First-principles data

HSE06 gives Lu5Cu4Al (P4/mmm) a computed band gap of 0.00 eV. HSE06+BSE gives AlKSe2 (I4/mcm) (+2.4% biaxial strain in the (001) plane, other dimensions held) a median energy of the optical transitions of 5.835 eV.